Calculated properties

Task: estimate the r2SCAN meta-GGA result for Zn3SnS2F6 [P-3m1] (remark: has imaginary modes).
Answer: clamped-ion dielectric permittivity ε(∞) 3.29, refractive index 1.81, birefringence Δn 0.117, reflectivity below the band gap 0.084, electronic polarizability 18.7 Å³ per formula unit and maximum polar-mode LO frequency ωLO 547 cm^-1

Q: What does r2SCAN and r2SCAN+rVV10 give for tetragonal RbNaS [P4/nmm]?
A: The clamped-ion dielectric permittivity ε(∞) is 3.31, the ε_ion is 4.05, the refractive index is 1.82, the birefringence Δn is 0.008, the reflectivity below the band gap is 0.085 and the electronic polarizability is 8.49 Å³ per formula unit.

Task: estimate the HSE06 hybrid DFT result for tetragonal CrTiSbO₆ [P4₂nm].
Answer: clamped-ion dielectric permittivity ε(∞) 4.89, refractive index 2.21, birefringence Δn 0.159, reflectivity below the band gap 0.142 and electronic polarizability 13.0 Å³ per formula unit

Task: estimate the r2SCAN and r2SCAN+rVV10 result for trigonal Cs₂LiScI₆ [P3̄m1].
Answer: clamped-ion dielectric permittivity ε(∞) 3.84, ε_ion 4.56, refractive index 1.96, birefringence Δn 0.020, reflectivity below the band gap 0.105 and electronic polarizability 46.1 Å³ per formula unit